- ruthenium aluminide [Pm3̄m, no. 221], Mo(Ru) defect: r²SCAN (remark: not checked against measurements) formation energy relative to the most stable Mo site in the extreme Ru-rich limit, where a native defect has zero formation energy 2.60 eV, formation energy relative to the most stable Mo site in the extreme Al-rich limit, where a native defect has zero formation energy 0.70 eV, formation energy relative to the most stable Mo site, at the midpoint of the chemical potential range 1.65 eV
- Hf(NMe2)4 adsorbed on bare θ-TaN(0001), ending in Ta, intact molecule, surface coverage 1.12 nm^-2: r2SCAN+rVV10 (remark: the surface is metastable, as it has a lower form; at best metastable, as a reacted form is lower in r2SCAN+rVV10) Bader net charge on the adsorbed molecule or its fragments -0.63 e, ΔWF on adsorption -2.10 eV
- Si(100)-(2×1):OH,H with one OH and one H per dimer and the OH groups aligned along one side of the row, reaction O-H* + O-Si(SiCl3)Cl2* → (O)2Si(SiCl3)Cl* + HCl (later ligand exchange; following O-H* + Si2Cl6 → O-Si(SiCl3)Cl2* + HCl; the grafted Si is bonded to one O of the surface; SiCl3 = trichlorosilyl), surface supercell of 1.18 nm²: RPBE//r2SCAN+rVV10 (remark: not checked against measurements) reaction energy including product desorption, at the best site found 0.25 eV
- gallium nitride, N(Ga) defect, net spin moment: 0 μB for charge +2, 1 μB for charge +1, metastable defect configuration for charge +1: HISS (remark: a lower electronic state was found; such values missed their lab check) Eem for electron capture at q = +2 (vertical, if radiative) 1.74 eV, optical ionization energy (vertical) for electron detrapping from charge +1 3.78 eV, vertical luminescence energy for valence-band hole capture, initial defect charge +1 0.28 eV, E_abs for hole photoemission to the valence band from q = +2 (vertical) 2.32 eV
- Ru(0001)-p(2×2)-O (θ = 1/4, hcp sites), surface O atom (bonded to C of the adsorbate; 1.9 Å above the adsorbate-free surface's top heavy atom) beside reacted CF (split into CO (with O from the slab, on Ru) and F (on Ru)), θ = 0.99 nm⁻²: PBEsol ΔSCF on r2SCAN+rVV10 geometries (remark: its lab check passed, but had no case like this; other products may be lower) O 1s XPS peak position on a Fermi-referenced binding-energy scale calibrated with one measured line 531.83 eV
- non-crystalline In–Ga–Zn oxide with [In]:[Ga]:[Zn] = 2:2:1, O atom (bonded to 2 In, 1 Ga and 1 Zn; 3.48 Å from the defect) at interstitial H (charge -1; as H on metal; nearest metals Ga at 1.6 Å, In at 1.9 Å, Ga at 2.7 Å, Zn at 3.1 Å and Ga at 3.2 Å): HSE06 on r2SCAN geometries (remark: such values missed their lab check; a learned potential made the glass; usually not the lowest form at this charge) ¹⁷O QCC (C_Q) 4.51 MHz
- methylated a-SiO₂ slab modeling SiOCH, bearing 2.8 Si-CH₃ groups and 1.4 OH groups per nm², reaction MeSO3H → O3SMe* + H* (by O-H scission, opening one of the surface's Si-O bonds; MeSO3H = methanesulfonic acid), supercell area of 1.45 nm²: r2SCAN+rVV10 (remark: one patch of a glass that a learned potential made; the slab may have a lower form) bond distance of the new H-O bond in the final state 0.96 angstrom, bond distance of the new O-Si bond in the final state 1.67 angstrom
- germanium, O(Ge) defect, total spin moment of 0 μB in the 0 charge state and 1 μB in the -1 charge state: r²SCAN (remark: it has rearranged away from the named sites; depends on the cell's size) ΔQ in the one-dimensional configuration coordinate diagram (0/-1) 2.12 amu^½ Å, largest atomic displacement between the 0 and -1 charge states 0.09 angstrom
- tetragonal (P42/nmc) HfO2 with Co on 6.25% of the cation sites and compensating vacancies on 3.12% of the O sites, stress-free, one quasi-random Hf30Co2O62 cell: GGA-PBEsol (remark: not checked against measurements; the tetragonal cell is distorted, and is tetragonal only on average) ε∞ (mean) 5.16
- fcc Ir [Fm-3m], Ta migration by the vacancy mechanism, path: the lowest for long-range travel, on Ir's site, paired with a vacancy of Ir: GGA-PBEsol (remark: a rival form or path lies close; this method missed its lab check) migration volume ΔVm = ∂Em/∂P 3.2 Å3, rate of change of the diffusion barrier with equibiaxial tensile strain in the (111) plane, lowest value over orientations -165 meV/%, rate of change of the diffusion barrier with equibiaxial tensile strain in the (111) plane, highest value over orientations -64 meV/%, minimum strain derivative of the migration barrier over orientations, uniaxial stress along [100] (tensile strain positive) -204 meV/%, maximum strain derivative of the migration barrier over orientations, uniaxial stress along [100] (tensile strain positive) 75 meV/%
- Al(C₂H₅)₃ on Al/Ni-terminated NiAl(110) in the presence of preadsorbed C₂H₅ (5.3 × 10¹⁴ cm⁻²), A = 0.94 nm²: RPBE//rev-vdW-DF2 (remark: the same calculation in rev-vdW-DF2 missed its lab check on clean surfaces; the layer rearranges into a lower form than its reference; an adsorbed state may be short-lived; it binds differently on the clean surface) adsorption energy penalty vs. the clean surface (positive = weaker binding) 0.13 eV
- monoclinic zirconia [P2₁/c, no. 14], (Hᵢ–Oᵢ) defect complex, charge +1, at a 3-fold site of O, C1 symmetry, local vibrational mode: the 3rd highest of 3, a bend or wag of H across its bond to O: r²SCAN fraction of the mode's kinetic energy localized on the defect's H atom 0.73, modal KE fraction (O neighbor, 1.48 Å from defect O) 0.07, fraction of the mode's kinetic energy localized on the defect's O atom 0.07, fraction of the mode's kinetic energy on one O atom 0.97 Å from the defect H atom 0.07
- underdense amorphous InGaZnO₄ of density 5.53 g/cm³, O atom (bonded to 1 In and 2 Zn; 3.83 Å from the defect) at interstitial H (charge +1; as a hydroxyl; nearest metals Zn at 2.4 Å, Ga at 2.6 Å, Ga at 2.6 Å, In at 3.1 Å and Zn at 3.2 Å): HSE06 on r2SCAN geometries (remark: such values missed their lab check; a learned potential made the glass) ¹⁷O QCC (C_Q) 4.44 MHz
- antiparallel MoS₂/WS₂ van der Waals bilayer with stacking sequence AbA/BaB (bottom layer first), sites lettered from the bottom, anions in capitals, strained to a common lattice, doped by two symmetric gates, carriers at 300 K, atoms held fixed, steps are vacuum above minus below, each extrapolated to the plane midway between the outermost atoms: LDA (remark: the same calculation in r2SCAN+rVV10 missed its lab check) potential step at a hole density of 3×10¹³ cm⁻² 65.5 mV, potential step at a hole density of 1×10¹³ cm⁻² 49.9 mV, potential step at a hole density of 0.3×10¹³ cm⁻² 43.7 mV, potential step at charge neutrality 41.0 mV, electrostatic potential difference across the stack at an electron concentration of 0.3×10¹³ cm⁻² 50.5 mV, electrostatic potential difference across the stack at an electron concentration of 1×10¹³ cm⁻² 70.6 mV
- Co-doped Σ7 (321)[1̄11] symmetric tilt grain boundary of bcc W, number of solute atoms per unit GB area = 1.06 nm⁻²: RPBE (remark: the same calculation in r2SCAN missed its lab check) segregation energy at the most stable site, relative to the most stable site in bulk W (negative = bound) -1.12 eV
- rock-salt Ga₀.₇₅Sc₀.₂₅N doped with 25 at.% Al (cation basis), zero external stress, random alloy modelled by one Ga₂₄Sc₁₂Al₁₂N₄₈ SQS: r2SCAN+rVV10 (remark: the same calculation in HSE06 missed its lab check) computed electronic band gap (counting any defect levels) 2.42 eV